Computed values

Σ5 (310)[001] symmetric tilt coincidence-site-lattice boundary in CsCl-type RhAl with Co occupying the Rh site, solute coverage of one atom per 0.84 nm²; PBEsol (remark: not checked against measurements); segregation energy from a substitutional site in bulk RhAl (negative if bound) (most stable site): -0.08 eV